At the GGA-PBE level, tetragonal BaPt2S3 [P4_12_12] (under biaxial strain of -0.8% in the (001) plane) shows a strain normal to the (001) plane of 0.671 %. At the GGA-PBEsol level, tetragonal Sr2HfZrO6 [I4/m] (under biaxial strain of -0.8% in the (001) plane) shows a strain normal to the (001) plane of 0.413 %. At the r²SCAN level, tetragonal SrLaCuO4 [I4mm] (under biaxial strain of -3% in the (001) plane) shows a strain normal to the (001) plane of 3.691 %. According to GGA-PBE, zircon gadolinium orthovanadate (under biaxial strain of +2% in the (001) plane) has a strain normal to the (001) plane of -1.005 %. According to GGA-PBE, tetragonal Ba2ZrTiO6 [P4/mmm] (under biaxial strain of -1.5% in the (001) plane) has a strain normal to the (001) plane of 0.967 %. At the GGA-PBEsol level, AgLi3H8N4 [I-4] (-3% biaxial strain in the (001) plane) shows a strain normal to the (001) plane of 1.792 %. According to LDA, tetragonal BaCaSn2O6 [P4/mmm] (under biaxial strain of -0.8% in the (001) plane) has a strain normal to the (001) plane of 0.450 %. At the GGA-PBE level, tetragonal Hf3ZrO8 [P-4m2] (under biaxial strain of -2% in the (001) plane) shows a strain normal to the (001) plane of 0.972 %. According to LDA, tetragonal Sn3PbSe2Te2 [I4/mmm] (under biaxial strain of -1.5% in the (001) plane) has a strain normal to the (001) plane of 0.125 %. At the GGA-PBEsol level, NbO2 [I41/amd] (-1.5% biaxial strain in the (001) plane) shows a strain normal to the (001) plane of 0.489 %. At the LDA level, rutile GeO2 [P42/mnm] (+1.6% biaxial strain in the (001) plane) shows a strain normal to the (001) plane of -0.941 %. According to rev-vdW-DF2, tetragonal CoSbO3 [P4mm] (under biaxial strain of -0.8% in the (001) plane) has a strain normal to the (001) plane of 0.675 %. According to GGA-PBEsol, tetragonal MgCdGe2P4 [I-4] (under biaxial strain of +2.4% in the (001) plane) has a strain normal to the (001) plane of -3.190 %. At the GGA-PBE level, CsAgF3 perovskite [I4/mcm] (under biaxial strain of +3% in the (001) plane) shows a strain normal to the (001) plane of -1.493 %. At the GGA-PBEsol level, stannite-type copper manganese tin sulfide (under biaxial strain of +1.5% in the (001) plane) shows a strain normal to the (001) plane of -1.998 %. According to GGA-PBEsol, tetragonal Ga2AlSb3 [I-4m2] (under biaxial strain of -3% in the (001) plane) has a strain normal to the (001) plane of 2.779 %. At the r²SCAN+D3(BJ) level, tetragonal WSe3 (tungsten triselenide) [P4/ncc] (under biaxial strain of -0.5% in the (001) plane) shows a strain normal to the (001) plane of 0.567 %. At the GGA-PBEsol level, tetragonal Cu2MnGaTe4 [I-4] (under biaxial strain of +0.8% in the (001) plane) shows a strain normal to the (001) plane of -1.150 %. According to GGA-PBEsol, MnFePd3Ni3 [P4mm] (-1.5% biaxial strain in the (001) plane) has a strain normal to the (001) plane of 1.859 %. At the LDA level, tetragonal TiVO4 [I-4m2] (under biaxial strain of -1.5% in the (001) plane) shows a strain normal to the (001) plane of 2.898 %. At the PBE+D3(BJ) level, tetragonal tin(II) oxide (under biaxial strain of -0.8% in the (001) plane) shows a strain normal to the (001) plane of 0.549 %. At the GGA-PBE level, tetragonal TiWCo6 [P4/mmm] (under biaxial strain of +2.25% in the (001) plane) shows a strain normal to the (001) plane of -2.098 %. At the GGA-PBEsol level, tetragonal LiAlO2 (lithium aluminium oxide) [P4_12_12] (under biaxial strain of -0.5% in the (001) plane) shows a strain normal to the (001) plane of 0.424 %. According to GGA-PBEsol, tetragonal La2AlNiO6 [P4/mmm] (under biaxial strain of +1% in the (001) plane) has a strain normal to the (001) plane of -0.615 %.